[r²SCAN+rVV10] Fd-3m ZrMo2(110) on P42/mnm TiO2(100): shortest distance across = 1.99 Å, interface dipole = -1.54 eV
[r²SCAN+rVV10] SiO2(101) [P4_12_12]/MoSe2(0001) [P6_3/mmc] junction: work of separation = 0.34 J/m², shortest distance across = 2.60 Å, interface dipole = 1.95 eV
[r²SCAN] crystalline Zr3NbN4 on amorphous Al2O3 (remark: a learned potential made the glass; this method failed its lab check): effective work function = 3.092 eV
[r²SCAN] MgEr contact to α-Ga2O3(0001): interface energy = -9.04 J/m²